Calculated properties

DFT-r2SCAN run on yttrium iridium copper germanide (Y2Ir4CuGe3) [P-4m2, #115] finished: spectral extent of optical hyperbolicity = 0.00 eV, mean imaginary dielectric constant ε₂ due to interband transitions at wavelengths of 800 to 2500 nm = 31
r2SCAN+rVV10 run on Na2K2SeS [P4mm, #99] finished: formation enthalpy = -1.30 eV per atom
r2SCAN shifted to the HSE06 gap run on bismuth gallium hafnium oxide (BiGaHfO5) [C2/c, #15] finished: long-wavelength refractive index = 2.17, ε∞ = 4.69, refractive index at a wavelength of 589 nm = 2.24, Δn(λ → ∞) = 0.080, birefringence at 589 nm = 0.078, νd = 21
r2SCAN+rVV10 run on tin bismuth antimonide (Sn4BiSb) [Pmmm, #47] finished: interband imaginary permittivity ε″ at 0.5 eV = 129, interband imaginary permittivity ε″ at 0.75 eV = 63, interband imaginary permittivity ε″ at 1 eV = 40, interband imaginary permittivity ε″ at 1.25 eV = 24, interband imaginary permittivity ε″ at 1.5 eV = 21, interband imaginary permittivity ε″ at 2 eV = 21